At the PET-OMat-S (machine-learned potential) level, cesium gold bismuth phosphide (Cs4Au2BiP) (space group Amm2) shows an E_form of -0.46 eV per atom.
According to GAM, intermetallic TaMnCoAl (space group F-43m) ((110) in-plane biaxial strain of +2.4%) has a V/N of 13.4 Å^3/atom.
At the r²SCAN+SOC level, Zr3Ga2 (space group P4/mbm) (remark: doubtful: it includes the strain energy of another functional's geometry) shows an E_form of -0.62 eV per atom.
At the LDA level, K2MgCl2I2 (space group I4/mmm) shows a V/N of 29.2 Å^3/atom.
According to r2SCAN, intermetallic V4TaIr5 (space group P4/mmm) has a D(E) averaged from about 0.2 eV below to about 0.2 eV above E_F of 1.013 states/eV per atom.
At the LDA level, intermetallic Nb4W2CoNi (space group R-3m) ((0001) in-plane biaxial strain of +2%) shows a D(E) averaged from about 0.2 eV below to about 0.2 eV above E_F of 0.921 states/eV per atom, an electron spin polarization in an energy window around E_F of 13.51 %, a largest atomic spin magnetic moment of 0.724 Bohr magnetons, a ΔE vs. the undeformed cell of 13.32 meV atom⁻¹ and a mean in-plane stress σ_∥ (positive = tensile) of 6.958 GPa.
At the PBEsol level, CaMgFeGa2 (space group P4/mmm) (remark: not the ground state; doubtful) shows a mass per unit volume of 4.384 g/cm3, an avg. NN distance r_NN of 2.488 Å, an a-axis length of 4.567 Å, a lattice constant c of 4.716 Å and a mean Fe-site bond distance (CN = 6) of 2.308 Å.
At the PBEsol level, Au8Sn3 (space group C2/m) shows a bulk modulus of 113 GPa.